Simulation summary

| Crystal | Space group | Functional | Formation energy [eV/atom] | lab value |
|---|---|---|---|---|
| SrC$_{2}$O$_{2}$N$_{2}$ | R3c | HSE06 | -1.30 | - |
| SnRaO$_{3}$ | P6$_{3}$/mmc | r2SCAN | -2.37 | - |
| TiAs | Fm$\bar{3}$m | r2SCAN | -0.96 | TiAs (P63/mmc): formation enthalpy = -149.7 kJ/mol, or -0.7758 eV/atom |
| TcPb$_{6}$KS$_{24}$ | Pm | r²SCAN+rVV10 | -0.23 | - |
| Ru$_{4}$YLaSi$_{4}$ | Cmmm | r2SCAN | -0.95 | - |
| TiSi$_{2}$N$_{4}$ | P6$_{3}$/mmc | r2SCAN | -1.23 | - |
| Ac3Se4 | I-43d | r2SCAN | -2.29 | - |
| TiBaF$_{6}$ | R$\bar{3}$ | r2SCAN | -3.97 | - |
| Ti3NbMo2Ga5Ge7 | C2 | OFR2 | -0.31 | - |
| Zn$_{5}$I$_{2}$O$_{12}$ | R$\bar{3}$ | r2SCAN | -1.00 | - |
| Ga$_{3}$Se$_{4}$ | P$\bar{4}$3m | r²SCAN+rVV10 | -0.55 | - |
| GaZnIr$_{2}$NiGe$_{2}$ | P4/nmm | r2SCAN | -0.22 | - |
| V$_{32}$N$_{3}$ | P2/m | r2SCAN | -0.29 | - |
| InGeSe$_{3}$ | P$\bar{3}$1m | r²SCAN+rVV10 | -0.52 | - |
| Zr$_{33}$Pt$_{8}$N$_{30}$ | P$\bar{1}$ | r2SCAN | -1.75 | - |
| Al$_{7}$As$_{5}$Se$_{3}$ | Pmc2$_{1}$ | r²SCAN+rVV10 | -0.73 | - |
| Hg$_{3}$Ta$_{13}$Hf$_{2}$ | Cmm2 | r2SCAN | 0.02 | - |
| ScFe$_{15}$CaGe$_{7}$O$_{32}$ | P1 | r²SCAN+U | -1.85 | - |
| AlInPd$_{2}$ | P4/mmm | r2SCAN | -0.72 | - |
| Ba$_{3}$NaSiS$_{3}$ | I$\bar{4}$3m | r2SCAN | -1.79 | - |
| Zn12ScZrTi4O7N11 | Pc | HSE06 | -1.24 | - |
| Ba$_{3}$Ga$_{4}$O$_{14}$As$_{2}$ | P321 | r2SCAN | -2.24 | - |
| GaBF4 | Pnma | r2SCAN | -2.63 | - |
| Sc$_{6}$Hf$_{4}$C$_{8}$Bi | P2/m | r2SCAN | -0.82 | - |
| YAsTe | P4/nmm | r2SCAN | -1.31 | - |
| GaMn | R$\bar{3}$m | r2SCAN | -0.17 | - |
| HfMgB$_{4}$ | P6/mmm | r2SCAN | -0.60 | - |
| IrNiSi$_{4}$ | I4$_{1}$/amd | r2SCAN | -0.48 | - |
| HfCs$_{2}$O$_{3}$ | Pnma | r²SCAN+rVV10 | -2.68 | - |
| AgY$_{4}$Na$_{3}$Se$_{6}$S$_{2}$ | P3m1 | r2SCAN | -1.88 | - |
| Sc$_{2}$MgSe$_{4}$ | Imma | r2SCAN | -1.80 | - |
| Sc$_{2}$CdO$_{4}$ | Cmcm | r2SCAN | -3.06 | - |